rev-vdW-DF2 run on substitutional C at the Se site in a freestanding 2H-WSe2 monolayer under a compressive biaxial strain of 2% (remark: a lower bound, as the guest's own compounds aren't counted; not checked against measurements) finished: neutral formation energy, W-rich, with C from graphite = 2.10 eV, neutral formation energy, Se-rich, with C from graphite = 2.82 eV
rev-vdW-DF2 run on free-standing 2H-MoSe2 monolayer with Ru at the Mo site (remark: a lower bound, as the guest's own compounds aren't counted; not checked against measurements) finished: E_f(q = 0), Mo-rich, μ_Ru = μ(hcp Ru) = 2.26 eV, E_f(q = 0), Se-rich, μ_Ru = μ(hcp Ru) = 0.41 eV
rev-vdW-DF2 run on Zr on Mo's site beside a vacancy of Te in free-standing monolayer 2H-MoTe2 (remark: a lower bound, as the guest's own compounds aren't counted; not checked against measurements) finished: E_f(q = 0), Mo-rich, μ_Zr = μ(hcp Zr) = 1.03 eV, E_f(q = 0), Te-rich, μ_Zr = μ(hcp Zr) = 0.77 eV
r2SCAN+rVV10 run on N on S's site beside N on S's site in the same plane in free-standing monolayer 2H-WS2 (remark: a lower bound, as the guest's own compounds aren't counted; not checked against measurements) finished: formation energy in charge state 0, W-rich conditions, with N in equilibrium with N2 gas = 0.56 eV, formation energy in charge state 0, S-rich conditions, with N in equilibrium with N2 gas = 3.10 eV
r2SCAN+rVV10 run on Cr on Mo's site beside O on S's site in free-standing monolayer 2H-MoS2 (remark: not checked against measurements) finished: formation energy when neutral (from bcc Cr, O2 gas, bcc Mo and α-S) = -0.16 eV